With Slack's formula on r2SCAN's elastic constants, we obtain for BiGaTeO<sub>6</sub> in P312 a phonon thermal conductivity at T = 300 K (Slack model) of 7.7 W m⁻¹ K⁻¹.
Calculations on AsN<sub>9</sub> in P2<sub>1</sub>/c with Slack's formula on r2SCAN's elastic constants yield a phonon thermal conductivity at T = 300 K (Slack model) of 0.2 W m⁻¹ K⁻¹.
Calculations on lithium cadmium tin sulfide (Li<sub>2</sub>CdSnS<sub>4</sub>) in Pmn2<sub>1</sub> with Slack's formula on r2SCAN+rVV10's elastic constants yield a phonon thermal conductivity at T = 300 K (Slack model) of 0.9 W m⁻¹ K⁻¹.
With Slack's formula on r2SCAN's elastic constants, we obtain for magnesium zinc oxide (MgZn<sub>4</sub>O<sub>5</sub>) in P3m1 a phonon thermal conductivity at T = 300 K (Slack model) of 1.8 W m⁻¹ K⁻¹.
With Slack's formula on r2SCAN+U's elastic constants, we obtain for Mg3NiO4 in Pm-3m a phonon thermal conductivity at T = 300 K (Slack model) of 50.6 W m⁻¹ K⁻¹.
Calculations on La<sub>3</sub>NTe<sub>3</sub> in Pnma with Slack's formula on r2SCAN's elastic constants yield a phonon thermal conductivity at T = 300 K (Slack model) of 1.14 W m⁻¹ K⁻¹.
Calculations on copper tantalum oxide (CuTaO<sub>3</sub>) in C2/m with Slack's formula on r2SCAN+U's elastic constants yield a phonon thermal conductivity at T = 300 K (Slack model) of 1.3 W m⁻¹ K⁻¹.
With Slack's formula on r2SCAN's elastic constants, we obtain for Mg4Sb2O9 in P-3c1 a phonon thermal conductivity at T = 300 K (Slack model) of 8.9 W m⁻¹ K⁻¹.